Compound  Space group  System  Method  Remark  Result
amorphous InGaZnO4 (cooled at 270 K/ps)  -  In atom (neighbours O at 2.07, 2.16, 2.18, 2.33 and 2.34 Å; H at 1.88 Å; nearest metal Ga at 2.96 Å; 1.88 Å from the defect) at an O vacancy holding one H (charge 0; as H on metal; the missing O was bonded to 2 In and 1 Ga; nearest metals In at 2.0 Å, In at 2.1 Å, Ga at 2.2 Å, Ga at 3.4 Å and In at 3.5 Å)  r²SCAN  not checked against measurements; a learned potential made the glass; the structure isn't a minimum in HSE06; this method's Ga and In couplings were 30 to 70% too small in two measured radicals; the isotropic part lacks core polarization; this form is never the stable one in HSE06  isotropic ¹¹⁵In hyperfine coupling 781 MHz; principal ¹¹⁵In hyperfine value (smallest in size) 739 MHz; principal ¹¹⁵In hyperfine value (middle in size) 740 MHz; principal ¹¹⁵In hyperfine value (largest in size) 862 MHz
amorphous-phase MgSiO$_{3}$  -  reaction Mg-O + NH3 → Mg-NH2 + H-O of one molecule with one Mg-O bond, at one typical 2.09 Å bond of the attacked MgO5 unit, leaving-group O attached to 1 Si and 3 Mg, its other bonds at 91°, 95° and 104° to this one  r2SCAN on r2SCAN+rVV10 geometries  barely checked against measurements; a learned potential made the glass; other bonds change too; probably about 0.2 eV too low, to judge by coupled cluster on molecules; the search is unsure in glasses with a metal; includes the molecule's move from another atom, where it may react more easily; a higher saddle may lie on the way  activation barrier (from the molecule's lowest state beside the bond) 0.57 eV
ordinary-density a-SiO$_{2}$ constructed with a bond-switching algorithm  -  reaction Si-O + HCl → Si-Cl + H-O of one molecule with one Si-O bond, on average for 3 bonds taken as representative  PBE0-D3(BJ) on r2SCAN+rVV10 geometries  the same calculation in r2SCAN+rVV10 missed its lab check on reaction energies; the glass is a bond-switching model; at some sites the attacked bond doesn't fully break  reaction energy (from the free gas and the empty glass, negative if favourable) 1.16 eV
monoclinic hafnia  -  substitutional yttrium impurity at the hafnium site paired with fluorine in an interstitial position (Y$_{\mathrm{Hf}}$–F$_{\mathrm{i}}$), q = -2  r²SCAN  such values missed their lab check, which had only other elements  initial-state Hf 4f binding-energy shift from the perfect crystal (one atom 2.8 Å from the defect's centre) -0.36 eV; initial-state Hf 4f binding-energy shift from the perfect crystal (one atom 3.2 Å from the defect's centre) -0.27 eV
ordered Hf$_{0.5}$Zr$_{0.5}$O$_{2}$  Pc  substitutional nitrogen impurity at the oxygen site (N$_{\mathrm{O}}$), O site, 2 Hf + 2 Zr neighbours at a mean 2.19 Å, net moment 1 μB at charge 0 and 0 μB at charge -1, metastable form at charge 0  HISS  one charge is never the lowest (negative U); the host also self-traps holes; from an extrapolated curve; such barriers missed their lab check, and real ones can be far lower  classical capture barrier from the configuration-coordinate curves (hole capture at charge -1) 0.17 eV
pristine Ir(111)  -  C atom (bonded to H and 2 C, and to Ir of the surface; one of 5 alike) of intact adsorbed aniline, surface concentration Γ = 0.98 nm⁻²  RPBE ΔSCF on r2SCAN+rVV10 geometries  not checked against measurements  core-level C 1s binding-energy shift (relative to C bonded to H and 2 C in gaseous aniline, a mean over 5 such atoms, after adding the adsorbate-free surface's work function) -0.05 eV
cubic gallium(III) phosphide  -  substitutional silicon impurity at the gallium site paired with a gallium vacancy (Si$_{\mathrm{Ga}}$–V$_{\mathrm{Ga}}$), q = -2, point group Cs  RPBE at r2SCAN's lattice  -  mean distance from Si to 4 P neighbours (for the defect's Si, 64-site cell, one k-point) 2.283 Å
diamond cubic Si  Fd-3m  Se on Si's site next to interstitial H, in its lowest form at each charge  r²SCAN  -  relaxation volume (charge +1, Fermi level at the valence band top) 9.6 Å³; relaxation volume (charge +1, Fermi level at the conduction band bottom) 6.8 Å³; slope of the formation energy with tensile biaxial strain in the (001) plane (charge +1, Fermi level at the valence band top) -74 meV/%; slope of the formation energy with tensile strain under uniaxial stress along [110] (charge +1, Fermi level at the valence band top, minimum over orientations) -52 meV/%; slope of the formation energy with tensile strain under uniaxial stress along [110] (charge +1, Fermi level at the valence band top, maximum over orientations) -17 meV/%
one Cd atom on free-standing monolayer 1T-SnS2 with one S vacancy in the upper face  -  -  r2SCAN+rVV10  not checked against measurements; may not be converged; a lower state that displaces an atom of the sheet isn't counted  barrier to pass through the sheet from its deepest site 1.47 eV
gaseous YPhCl2  -  name: dichloro(phenyl)yttrium  CCSD(T)//ωB97X-D3(BJ)  not checked against measurements  vertical ionization energy 9.30 eV; adiabatic ionization energy (the cation is rearranged) 7.81 eV; vertical electron affinity 0.94 eV; adiabatic electron affinity (the anion is rearranged) 1.31 eV; anion vertical detachment energy (the anion is rearranged) 1.51 eV
reaction acac* → CH3CCHC(CH3)O* + O* on Al/Cu-terminated θ-CuAl2(101)  -  acac: acetylacetonate  optB88-vdW//rev-vdW-DF2  the same calculation in rev-vdW-DF2 missed its lab check  activation barrier from the adsorbed reactant 0.36 eV
entrance-channel complex of the gas-phase InCl$_{2}$F + HCl → InCl$_{3}$ + HF protolysis  -  total electron spin 0  ωB97X-D3(BJ)  -  In-F distance (bond that the reaction breaks) 1.98 Å; In-F Mayer bond order (bond that the reaction breaks) 0.73; H-Cl distance (bond that the reaction breaks) 1.31 Å; H-Cl Mayer bond order (bond that the reaction breaks) 0.89; In-Cl distance (bond that the reaction forms) 2.70 Å; In-Cl Mayer bond order (bond that the reaction forms) 0.35
amorphous InGaO_x (In/Ga = 1/2)  -  Ga atom (neighbours O at 1.91, 1.93, 1.94, 2.03, 2.09 and 2.20 Å; nearest metal Ga at 2.78 Å; 3.76 Å from the defect) at an O vacancy (charge +2; the missing O was bonded to 3 Ga; nearest metals Ga at 1.9 Å, Ga at 2.2 Å, Ga at 2.6 Å, In at 2.8 Å and Ga at 3.1 Å)  LAK ΔSCF on r2SCAN geometries  not checked against measurements; a learned potential made the glass; includes a lasting rearrangement of the glass; without the cell's charged background, about 0.2 eV higher per unit of positive charge  core-level Ga 2p binding-energy shift (relative to its element's mean in the defect-free film) -0.04 eV
SiO$_{2}$/4H-SiC(11$\bar{2}$0) stack  -  O atom (bonded to 3 Si at 1.75 to 1.85 Å; 4.2 Å from the defect's centre; 0.6 Å into the amorphous SiO2 from the interface) at an O vacancy (charge +2; 1.7 Å into the amorphous SiO2 from the interface) in a stack  HSE06 ΔSCF  atoms' shifts narrowly missed their lab check; one small model of the interface; a bond of the stack has broken  core-level O 1s binding-energy shift (relative to the mean line inside the amorphous SiO2 without the defect) 1.84 eV
wurtzite gallium(III) nitride  P6$_{3}$mc  substitutional fluorine impurity at the nitrogen site paired with a substitutional indium impurity at the gallium site (F$_{\mathrm{N}}$–In$_{\mathrm{Ga}}$), charge +2, atom: N with 3 Ga at 1.92 to 1.96 Å and 1 In at 2.07 Å, 2.1 Å from the defect  r2SCAN ΔSCF  such values missed their lab check  core-level N 1s binding-energy shift (relative to the perfect crystal) 0.74 eV; initial-state part of the N 1s shift (relative to the perfect crystal) 0.83 eV; final-state (screening) part of the N 1s shift (relative to the perfect crystal) -0.09 eV
amorphous InZnO_x (In/Zn = 1/2)  -  O atom (bonded to 2 In and 2 Zn at 2.04 to 2.13 Å), no defects, quench #6  HSE06 on r2SCAN geometries  such values missed their lab check; a learned potential made the glass; the sign means little, as η is near 1  quadrupole coupling C_Q of ¹⁷O -2.24 MHz